DFT results

r²SCAN run on PZO (PbZrO3) [Imma] finished: net magnetic moment μ = 0.00 Bohr magnetons per atom
Meep, on r2SCAN+U with the gap of HSE06 run on CuNbO3 [C2/m] finished: WGP ER (λ = 193 nm) = 34.2 dB, TM transmittance of the wire-grid polarizer at 193 nm = 28 %
r2SCAN+rVV10 run on NaSn2S4 [Fd-3m] finished: majority-minus-minority spin polarisation of the current = 0.00 %, vF (rms) = 3.93 10⁵ m/s, lowest intraband plasma frequency over all polarization directions = 2.88 eV, resistivity × mean free path (ρλ) = 24.2 10⁻¹⁶ Ω m², resistivity × electron MFP, best axis = 24.2 10⁻¹⁶ Ω m², ρλ figure of merit along the least favorable axis = 24.2 10⁻¹⁶ Ω m²
r²SCAN run on PrCr2Si2C [P4/mmm] (remark: 4f moments left out) finished: maximum local moment m_max = 1.51 μ_B, volume magnetization μ0M = 0.00 T, modulus of the electron spin polarization P(EF) = 0.00 %, magnetic energy difference ΔE = E_other − EFM (lowest-energy other order) = -13 meV per magnetic atom
r²SCAN run on (111) Pt5Ga3 surface [Cmmm] finished: γ_surf = 1.39 J/m2
r²SCAN run on Al2CTe [I-42d] finished: mass density = 4.31 g cm⁻³, energy relative to competing phases = 103 meV per atom, cohesive energy Ec = 4.53 eV/atom
HSE06 run on LiScPb [F-43m] finished: theoretical bandgap = 1.06 eV
r²SCAN run on Na2SeS4 [Pnma] finished: average volume per atom = 24.4 Å3/atom
r2SCAN, with independent particles run on TlBa2PbTi2Nb2O12 [P-4m2] finished: Im(ñ) of the film at 248 nm = 1.47, optical constant n of the film at a wavelength of 248 nm = 2.80
r2SCAN+U run on Co2VO4 [P4_1] finished: maximum local moment m_max = 2.56 μ_B, volume magnetization μ0M = 0.16 T, magnetic energy difference ΔE = E_other − EFM (lowest-energy other order) = -32 meV per magnetic atom; vs experimental value: Co2VO4 (spinel, Fd-3m): saturation moment per atom = 0.03 μB
HSE06 run on zinc pyrophosphate (Zn2P2O7) [P1] finished: theoretical bandgap = 5.99 eV
r2SCAN+U run on MnVSiO4 [Imma], temperature: 300 finished: relative weight of four-phonon processes in the scattering of heat-conducting phonons at room temperature (r2SCAN+U Boltzmann transport) = 5.0 %, MFP above which phonons contribute half of κL at room temperature from the Boltzmann transport equation with r²SCAN+U = 73.7 nm
r2SCAN+U run on Co3Mn7O11 [P21] finished: net magnetic moment μ = 0.00 Bohr magnetons per atom
HSE06 run on BaCa2MgCd5AsP5 [Cm], carriers: electrons finished: me* (HSE06, lightest direction) = 0.14 mₑ, HSE06 electron effective mass along the heaviest direction = 0.14 mₑ, assured m*_DOS,e (HSE06) = 0.13 mₑ, HSE06 Fermi surface complexity factor for electrons = 0.9, assured Nv*K* for electrons (HSE06) = 0.9, min[E_CB2(k) − E_CB1(k)] for k near the CBM (HSE06) = 0.32 eV
strained cells' stresses (r2SCAN) run on CdZnSb4 [P2_12_12_1], temperature: 600, bands: hse06, carriers: electrons, doping: 19 finished: longitudinal elastic modulus (AMSET input) = 68 GPa
a photodiode's simulation (drift-diffusion, with HSE06's gap and AMSET on r2SCAN's bands) run on Pd3P4S2 [P2_1/c], wavelength: 630, thickness: 500, diameter: 5, bias: 0, gap: HSE06, bands: semilocal finished: quantum efficiency η at λ = 630 nm = 94 %